First-principles data

SrLaAlO4 in I4mm, neutral aluminum vacancy by r2SCAN -> ΔM_tot per vacancy 1 μB